Crystal  Space group  System  Functional  Theoretical Eg^dir [eV]
InSc₅N₆  P2/m, monoclinic  +1.6% biaxial strain in the (001) plane  HSE06 hybrid DFT  1.496